{"compound": "the reaction Ru(C2H5)Cp(CO)2* → Ru(CH3CH)Cp(CO)2* + H* on Ru(0001) precovered with 10.1 O per nm²", "system": "1.59 nm² cell", "method": "RPBE//rev-vdW-DF2", "remark": "the barrier may be too high, as the path starts above the reactants' lowest state; any barrier to entering the layer is left out", "transition-state energy referenced to the vapor-phase reactant [eV]": 3.05}
{"compound": "AlH(CH3)2_ad → AlH(CH3)_ad + CH3_ad on F-precovered RuAl(100) (Al-term., 13.0 F_ad/nm²)", "system": "surface cell area 1.07 nm²", "method": "RPBE//rev-vdW-DF2", "remark": "the barrier may be too high, as the path starts above the reactants' lowest state; the saddle has no imaginary mode on a rigid slab; the surface itself rearranges; the layer rearranges into a higher form than its reference, and a lower one may exist; any barrier to entering the layer is left out; the saddle is mainly another motion than the bond's breaking", "transition-state energy referenced to the vapor-phase reactant [eV]": 0.88}
{"compound": "Al(CH3)3* → Al(CH3)2* + CH3* on (CH3)3CN/Mo(110) ((CH3)3CN precoverage = 2.9 nm⁻²)", "system": "surface cell area 1.75 nm²", "method": "optB88-vdW//rev-vdW-DF2", "remark": "the same calculation in rev-vdW-DF2 missed its lab check on clean surfaces' barriers; any barrier to entering the layer is left out", "transition-state energy referenced to the vapor-phase reactant [eV]": -0.48}
{"compound": "SiHCl3* dissociating into SiCl3* and H* on Ru/Si-terminated RuSi (CsCl type) (110) precovered with 16.5 Ru per square nanometre", "system": "surface cell area 0.97 nm²", "method": "optB88-vdW//rev-vdW-DF2", "remark": "the same calculation in rev-vdW-DF2 missed its lab check on clean surfaces' barriers; the program warned about an electronic state; the saddle is mainly another motion than the bond's breaking", "transition-state energy referenced to the vapor-phase reactant [eV]": -0.62}